Crystal  Space group  Case  Method  Result
L12 Fe₃Ga  -  biaxially strained by +2% in the (001) plane  r²SCAN+SOC  net magnetic moment 1.83 μB/atom
ZrMoRu  I4mm, no. 107  -  r²SCAN  resistivity times mean free path, ρλ (in the basal plane) 10.01 10⁻¹⁶ Ω m²; resistivity times mean free path, ρλ (along c) 19.09 10⁻¹⁶ Ω m²
VTl2F4  I4/mmm  +1.6% biaxial strain in the (001) plane  DFT-LDA  theoretical band gap 0.00 eV
PdIn₂  Fm3̄m, no. 225  -  HISS  theoretical band gap 0.00 eV